Calculated properties

We ran PBE on the (11-20) surface of AuCuSnBi in P3m1 (8.9 Å film) and found that its specific surface energy is 0.5 J/m².